Simulation summary

## zinc-blende gallium monoarsenide (space group #216), point defect Pt(i), charge +1, spin 1/2, about C1 symmetry, nucleus: As with 1 Pt at 2.36 Å and 3 Ga at 2.44 to 2.75 Å, with the most spin
DD-PBE0 on HSE06 geometries results
remark: the isotropic part lacks core polarization
isotropic ⁷⁵As hyperfine coupling a: 19.5 MHz
axial ⁷⁵As hyperfine coupling b (A∥ = a + 2b): 124 MHz